Computed values

transition-state theory on optB88-vdW//r2SCAN+rVV10 run on clean W(110), reaction [C4H9S]* + HfCp2Me2 → Me* + [C4H9S]Hf(C5H5)2Me (HfCp2Me2 = bis(cyclopentadienyl)dimethylhafnium) at a full inhibitor layer of butanethiol (bound by BuSH → C4H9S* + ½ H2; 6.1 per nm²), less one molecule per cell,, 1.48 nm² cell, gas at 10 Pa (remark: not checked against measurements; from a constrained structure, not a true saddle; the reference layer relaxed to a lower form; with estimated vibrations) finished: log10 k_fwd (k_fwd in s⁻¹, adsorbed reactant) at 250 °C = -37.4
transition-state theory on optB88-vdW//r2SCAN+rVV10 run on clean Ru(0001), reaction [C9H21NO3Si]H* + Ru(EtCp)2 → [C9H21NO3Si]Ru(EtCp)* + EtCpH (Ru(EtCp)2 = bis(ethylcyclopentadienyl)ruthenium) at a full inhibitor layer of (3-aminopropyl)triethoxysilane (bound by APTES → SiC9H22NO3* + ½ H2; 1.3 per nm²), 1.57 nm² cell, gas at 10 Pa (remark: not checked against measurements; from a constrained structure, not a true saddle; with estimated vibrations) finished: log10 k_fwd (k_fwd in s⁻¹, adsorbed reactant) at 250 °C = -10.1
transition-state theory on optB88-vdW//r2SCAN+rVV10 run on clean Mo(110), reaction Mo(CO)6 → Mo(CO)5* + CO* at a full inhibitor layer of ethanethiol (bound by EtSH → C2H5S* + ½ H2; 5.9 per nm²), less one molecule per cell,, 1.54 nm² cell, gas at 10 Pa (remark: not checked against measurements; from a constrained structure, not a true saddle; the inhibitors move aside, over an unknown barrier; the top may be a constrained point on the way into the layer; with estimated vibrations) finished: log10 k_fwd (k_fwd in s⁻¹, adsorbed reactant) at 250 °C = -1.1
transition-state theory on optB88-vdW//r2SCAN+rVV10 run on bare TaN(100), cubic phase, distorted, reaction HfCpCl3 → C5H4Cl3Hf* + H* (by C-H scission, with the H going to the surface's N; HfCpCl3 = trichloro(cyclopentadienyl)hafnium), 1.54 nm² cell, gas at 10 Pa (remark: r2SCAN+rVV10 missed its lab check on sticking probabilities; a structure isn't fully relaxed; its electronic state is in doubt; the ideal slab's distortion is peculiar to this cell; with estimated vibrations) finished: log10 k_fwd (k_fwd in s⁻¹, adsorbed reactant) at 250 °C = 0.1
transition-state theory on optB88-vdW//r2SCAN+rVV10 run on a-SiO2 with a surface OH coverage of 4.1 per nm², reaction O-H* + Ir(MeCp)(chd) → O-Ir(MeCp)(chd·H)* (Ir(MeCp)(chd) = (1,3-cyclohexadiene)(methylcyclopentadienyl)iridium) at a full inhibitor layer of (dimethylamino)trimethylsilane (bound by SiMe3(NMe2) + H* → SiC3H9* + C2H7N; 2.8 per nm²), less one molecule per cell,, 1.45 nm² cell, gas at 10 Pa (remark: not checked against measurements; one patch of a glass that a learned potential made; the slab has a lower form; with estimated vibrations) finished: log10 k_fwd (k_fwd in s⁻¹, adsorbed reactant) at 250 °C = -7.7
transition-state theory on optB88-vdW//r2SCAN+rVV10 run on clean Cu(111), reaction [C3H7O]* + HfCp(NMe2)3 → NMe2* + [C3H7O]Hf(C5H5)(NMe2)2 (HfCp(NMe2)3 = (cyclopentadienyl)tris(dimethylamido)hafnium) at a full inhibitor layer of isopropanol (bound by iPrOH → C3H7O* + ½ H2; 3.4 per nm²), 1.48 nm² cell, gas at 10 Pa (remark: not checked against measurements; an unconfirmed saddle; with estimated vibrations) finished: log10 k_fwd (k_fwd in s⁻¹, adsorbed reactant) at 250 °C = -4.0
transition-state theory on ωB97M-V//r2SCAN+rVV10 run on amorphous Si3N4 with 4.3 F and 4.3 NH per nm², reaction Ru(EtCp)2 → Ru(EtCp)* + EtCp* (opening one of the surface's Si-N bonds; Ru(EtCp)2 = bis(ethylcyclopentadienyl)ruthenium), 1.16 nm² cell, gas at 10 Pa (remark: r2SCAN+rVV10 missed its lab check on sticking probabilities; crowded by its periodic images; its edge-sharing tetrahedra may be unusually reactive; one patch of a glass that a learned potential made; the slab has a lower form; with estimated vibrations) finished: log10 k_fwd (k_fwd in s⁻¹, adsorbed reactant) at 250 °C = -16.7
transition-state theory on optB88-vdW//r2SCAN+rVV10 run on a-HfO2 with a surface OH coverage of 6.7 per nm², reaction O-H* + Hf(NMe2)4 → O-Hf(NMe2)3* + HNMe2 (Hf(NMe2)4 = tetrakis(dimethylamido)hafnium) at a full inhibitor layer of hexanethiol (bound by HexSH + OH* → C6H13S* + H2O; 4.2 per nm²), less one molecule per cell,, 1.19 nm² cell, gas at 10 Pa (remark: not checked against measurements; from a constrained structure, not a true saddle; one patch of a glass that a learned potential made; the top may be a constrained point on the way into the layer; with estimated vibrations) finished: log10 k_fwd (k_fwd in s⁻¹, adsorbed reactant) at 250 °C = -3.5